Computed values

Cs3BS2O (space group Pm) | r2SCAN+D3(BJ) (remark: doubtful: the cell and its end members may not have kept one structure) | energy of mixing from Cs3BO3 and Cs3BS3 in the P63/m structure: 3.440 meV/atom